With rev-vdW-DF2, we obtain for WCl6 on unpassivated, bare Co(0001) (coverage 1.19 per nm², intact) (remark: partly dissociated, with a bond stretched by over 18%; at best metastable, as a reacted form is lower in r2SCAN+rVV10) a shortest W-Co bond length between adsorbate and surface of 2.73 angstrom.